Calculated properties

NbLiSe3 (P4mm) / MACE-MPA-0 (machine-learned potential) / lowest optical-branch frequency at the BZ center (negative for an imaginary mode) 47.42 cm⁻¹
Cd3SeTe2 (P3m1), -3.6% uniaxial strain along [0001] / vdW-DF2 / lowest optical-branch frequency at the BZ center (negative for an imaginary mode) 14.42 cm⁻¹
ScBN2 (R-3m) / PET-OMat-S (machine-learned potential) / lowest optical-branch frequency at the BZ center (negative for an imaginary mode) -506.5 cm⁻¹
ordered Ta0.25Nb0.75C (Pm-3m) / DFT (PBE) / lowest optical-branch frequency at the BZ center (negative for an imaginary mode) 168.3 cm⁻¹